Computed values

Crystal & Symmetry & Functional & Volumetric mass density [g/cm3] & Cohesive energy (E$_{coh}$) [eV per atom] \\
\hline
Na$_2$MnIrO$_6$ & #146 & r2SCAN meta-GGA & 5.49 & 4.48 \\
Li$_3$Fe$_5$S$_8$ & #1 & r2SCAN meta-GGA & 2.95 & 4.06 \\